Simulation summary

- Ge in place of one Si atom in the top plane of the Si/Ti-terminated C54-TiSi2(131) surface, axes a < b < c: r²SCAN+rVV10 on rescaled rev-vdW-DF2 geometries (remark: the same calculation in rev-vdW-DF2 missed its lab check on pure metals) Ge_Si defect formation energy with chemical potentials from solid Ge and solid Si -0.16 eV, energy change on moving the impurity to this site from an equivalent site 4.6 Å below the surface -0.41 eV
- Sb in place of one Si atom 5.1 Å below the Si-terminated PtSi(011) surface, axes b < a < c: BEEF-vdW on rescaled rev-vdW-DF2 geometries (remark: the same calculation in rev-vdW-DF2 missed its lab check on pure metals) reaction energy of Sb-for-Si substitution by SbH₃ gas, with 3/2 H₂(g) and solid Si as by-products 0.14 eV
- Sn_Mo in Mo₃Si(110) (Si-terminated, site depth 1.5 Å), Sn does not stay on-site when relaxed: RPBE on rescaled rev-vdW-DF2 geometries (remark: the same calculation in rev-vdW-DF2 missed its lab check on pure metals) ΔE_sub for host + α-Sn(s) → Sn-substituted host + Mo(s) 1.28 eV, energy change on moving the impurity to this site from an equivalent site 4.1 Å below the surface -1.63 eV
- Si in place of one Ru atom 4.2 Å below the Ru/Si-terminated CsCl-type RuSi(110) surface: r²SCAN+rVV10 on rescaled rev-vdW-DF2 geometries (remark: the same calculation in rev-vdW-DF2 missed its lab check on pure metals) Si_Ru defect formation energy with chemical potentials from solid Si and solid Ru 3.84 eV
- CoSi(100) slab with one C atom substituted at the Co site 0.1 Å below its Co/Si-terminated surface, C does not stay on-site when relaxed: rev-vdW-DF2 (remark: this method missed its lab check on pure metals; the clean slab may be magnetic) reaction energy for replacing one Co with C, consuming CH₄(g) and forming 2 H₂(g) and ferromagnetic Co(s) 3.37 eV
- F-substituted tetragonal WSi₂(112) (Si-terminated, one Si → F, site depth 4.4 Å): BEEF-vdW on rescaled rev-vdW-DF2 geometries (remark: the same calculation in rev-vdW-DF2 missed its lab check on pure metals) E_f(F_Si) vs. HF(g) − 0.5 H₂(g) and solid Si 3.55 eV
- F substituting for one Cu atom at a depth of 1.0 Å in Al-terminated θ-CuAl₂(001), F does not stay on-site when relaxed: rev-vdW-DF2 (remark: this method missed its lab check on pure metals) E_f(F_Cu) vs. HF(g) − 0.5 H₂(g) and solid Cu -0.69 eV, energy change on moving the impurity to this site from an equivalent site 3.5 Å below the surface -1.40 eV
- substitutional Cl at a top-layer Si site of the Si-terminated CoSi₂(111) surface: r²SCAN+rVV10 on rescaled rev-vdW-DF2 geometries (remark: the same calculation in rev-vdW-DF2 missed its lab check on pure metals; the thin clean slab is slightly more stable with its upper planes slid) E_f(Cl_Si) vs. HCl(g) − 0.5 H₂(g) and solid Si 0.24 eV, energy change on moving the impurity to this site from an equivalent site 6.1 Å below the surface -3.35 eV